ωB97M-V/SMD//B3LYP-D4 predicts that the transition state of neutral hydrolysis of the Zn-Se bond in Zn(OH)(H2O)2-SeH (ZnSe cluster) in aqueous solution (3 further explicit waters, in pure water, hydrolysis; at this point: Zn-Se breaks) has a Zn-Se Wiberg bond order (bond to the leaving group) of 0.05, an IAO atomic charge at the Zn centre of 1.54 e and an IAO partial charge of the leaving selenium atom of -0.89 e.